Q: What does HSE06 give for stannite Cu2ZnSiTe4 (I-42m)?
A: The calculated least direct gap is 1.11 eV.
In the lab, it shows a band gap of 1.47 eV (stannite, 300 K, direct).

Task: estimate the HSE06 result for HgBe4Te5 (I-4).
Answer: calculated least direct gap 2.98 eV, density 5.95 g/cm³ and energy above competing phases 26 meV/atom